First-principles data

clean copper (111) surface, inhibitor layer of 1,2,4-triazole (bound by triazole → C2H2N3* + ½ H2), in-plane cell area 1.48 nm² / optB88-vdW//r2SCAN+rVV10 (remark: r2SCAN+rVV10 missed its lab check on layers' densities and losses) / differential reaction energy per molecule between coverages of 0 and 0.7 nm⁻²: -0.74 eV / differential reaction energy per molecule between coverages of 0.7 and 1.3 nm⁻²: -0.80 eV / differential reaction energy per molecule between coverages of 1.3 and 2 nm⁻²: -0.82 eV / differential reaction energy per molecule between coverages of 2 and 2.7 nm⁻²: -0.81 eV / differential reaction energy per molecule between coverages of 2.7 and 3.4 nm⁻²: -0.82 eV / differential reaction energy per molecule between coverages of 3.4 and 4 nm⁻²: -0.88 eV
bare Mo(110), ordered monolayer of the phosphonic acid C18H39O3P (R-PO(OH)2 → RPO3* + H2, R = octadecyl) / BEEF-vdW on rev-vdW-DF2 geometries (remark: not checked against measurements; a small difference, which magnifies errors) / ΔE_rxn per additional molecule for a coverage change from 3.58 to 4.09 nm⁻² (exothermic if negative): -3.0 eV / ΔE_rxn per additional molecule for a coverage change from 4.09 to 4.77 nm⁻² (exothermic if negative): -3.1 eV
α-quartz SiO2(0001) slab with a geminal hydroxyl coverage of 9.7 OH/nm², ordered monolayer of the aminosilane C10H17NSi (O-H* + R-SiMe2(NMe2) → O-SiMe2R* + HNMe2, R = phenyl) / BEEF-vdW on rev-vdW-DF2 geometries (remark: not checked against measurements; a small difference, which magnifies errors) / ΔE_rxn per additional molecule for a coverage change from 1.95 to 2.44 nm⁻² (exothermic if negative): -0.1 eV
bare Co(0001), inhibitor layer of butanethiol (bound by BuSH → C4H9S* + ½ H2), 1.47 nm² cell / optB88-vdW//r2SCAN+rVV10 (remark: r2SCAN+rVV10 missed its lab check on layers' densities and losses) / differential reaction energy per molecule between coverages of 0 and 0.7 nm⁻²: -1.96 eV / differential reaction energy per molecule between coverages of 0.7 and 1.4 nm⁻²: -1.95 eV / differential reaction energy per molecule between coverages of 1.4 and 2 nm⁻²: -2.00 eV / differential reaction energy per molecule between coverages of 2 and 2.7 nm⁻²: -2.07 eV / differential reaction energy per molecule between coverages of 2.7 and 3.4 nm⁻²: -1.78 eV / differential reaction energy per molecule between coverages of 3.4 and 4.1 nm⁻²: -1.92 eV
bare W(110) substrate, ordered monolayer of the phosphonic acid C8H19O3P (R-PO(OH)2 → RPO3* + H2, R = octyl) / rev-vdW-DF2 (remark: not checked against measurements; a small difference, which magnifies errors) / ΔE_rxn per additional molecule for a coverage change from 3.54 to 4.04 nm⁻² (exothermic if negative): -4.2 eV / ΔE_rxn per additional molecule for a coverage change from 4.04 to 4.72 nm⁻² (exothermic if negative): -4.4 eV
clean ruthenium (0001) surface, inhibitor layer of trimethylamine (bound by NMe3 → C3H8N* + ½ H2), in-plane cell area 1.57 nm² / r2SCAN+rVV10 (remark: this method missed its lab check on layers' densities and losses) / differential reaction energy per molecule between coverages of 0 and 0.6 nm⁻²: -1.31 eV / differential reaction energy per molecule between coverages of 0.6 and 1.3 nm⁻²: -1.17 eV / differential reaction energy per molecule between coverages of 1.3 and 1.9 nm⁻²: -1.05 eV / differential reaction energy per molecule between coverages of 1.9 and 2.5 nm⁻²: -0.86 eV / differential reaction energy per molecule between coverages of 2.5 and 3.2 nm⁻²: -0.38 eV / differential reaction energy per molecule between coverages of 3.2 and 3.8 nm⁻²: 0.47 eV
anatase-type TiO2 with a clean exposed (101) plane, ordered monolayer of the phosphonic acid C12H27O3P (R-PO(OH)2 → RPO3H* + H*, R = dodecyl, H* on a surface anion) / optB88-vdW on rev-vdW-DF2 geometries (remark: not checked against measurements; a small difference, which magnifies errors) / ΔE_rxn per additional molecule for a coverage change from 2.58 to 3.45 nm⁻² (exothermic if negative): -3.3 eV
clean monoclinic HfO2(001), ordered monolayer of the phosphonic acid C10H6F17O3P (R-PO(OH)2 → RPO3H* + H*, R = 1H,1H,2H,2H-perfluorodecyl, H* on a surface anion) / r2SCAN+rVV10 on rev-vdW-DF2 geometries (remark: not checked against measurements; a small difference, which magnifies errors; at one density or more, protons moved, so the layer isn't quite the equation's product; at one density or more, includes a rearrangement of the surface; at one density or more, the reference surface relaxed to a lower form) / ΔE_rxn per additional molecule for a coverage change from 1.90 to 2.53 nm⁻² (exothermic if negative): -4.3 eV
pristine α-Al2O3(0001), ordered monolayer of the thiol C11H25NS (R-SH → RS* + H*, R = 11-aminoundecyl, H* on a surface anion) / BEEF-vdW on rev-vdW-DF2 geometries (remark: not checked against measurements; a small difference, which magnifies errors) / ΔE_rxn per additional molecule for a coverage change from 2.56 to 3.41 nm⁻² (exothermic if negative): -2.0 eV / ΔE_rxn per additional molecule for a coverage change from 3.41 to 5.11 nm⁻² (exothermic if negative): -1.5 eV
bare TiN(100), inhibitor layer of ethanethiol (bound by EtSH → C2H5S* + ½ H2), 1.78 nm² cell / rev-vdW-DF2//r2SCAN+rVV10 (remark: r2SCAN+rVV10 missed its lab check on layers' densities and losses) / differential reaction energy per molecule between coverages of 0 and 0.6 nm⁻²: -1.21 eV / differential reaction energy per molecule between coverages of 0.6 and 1.1 nm⁻²: -1.23 eV / differential reaction energy per molecule between coverages of 1.1 and 1.7 nm⁻²: -1.23 eV / differential reaction energy per molecule between coverages of 1.7 and 2.2 nm⁻²: -1.22 eV / differential reaction energy per molecule between coverages of 2.2 and 3.4 nm⁻²: -1.18 eV / differential reaction energy per molecule between coverages of 3.4 and 3.9 nm⁻²: -1.16 eV
clean monoclinic WO3(001), ordered monolayer of the phosphonic acid C11H25O4P (R-PO(OH)2 → RPO3H* + H*, R = 11-hydroxyundecyl, H* on a surface anion) / rev-vdW-DF2 (remark: not checked against measurements; a small difference, which magnifies errors; at one density or more, protons moved, so the layer isn't quite the equation's product) / ΔE_rxn per additional molecule for a coverage change from 1.84 to 3.69 nm⁻² (exothermic if negative): -2.8 eV